crystal  space group  method  result
monoclinic GaO5PuSr  #15  r2SCAN  volume 15.1 Å³ per atom
cubic MnRuSiTa  #216  r2SCAN  electrons per atom (filled shells, Si 3p) 2.9; band centre from the Fermi level (filled shells, Si 3p) -4.81 eV
tetragonal F4MnTl2  #139  r2SCAN+U  electron density of states mass 1.0 m_e; effective density of conduction states at 300 K 2.5e+19 per cm³; distance to the next conduction band of its spin 0.10 eV; hole mass 21 m_e; hole density of states mass 21 m_e; effective density of valence states at 300 K 2.5e+21 per cm³
tetragonal LiSi  #88  r2SCAN  bulk modulus 56 GPa
monoclinic C8H6N6NiZn  #15  r2SCAN+rVV10 shifted to the HSE06 gap  refractive index at 589 nm (along b) 1.57; refractive index at 589 nm (at 29° from a) 1.62; refractive index at 589 nm (at 19° from c) 1.75
orthorhombic As4NbRb7  #31  r2SCAN+rVV10  energy of formation -0.60 eV per atom
orthorhombic Sc4Se3Zn  #65  r2SCAN  mean Bader basin volume (Zn) 28.5 Å³; mean Bader basin volume (Sc) 11.8 Å³; mean Bader basin volume (Se) 29.3 Å³
tetragonal Pt2SrZn2  #139  r2SCAN  mean Bader charge (Sr) 1.43 e; mean Bader charge (Pt) -1.04 e; mean Bader charge (Zn) 0.32 e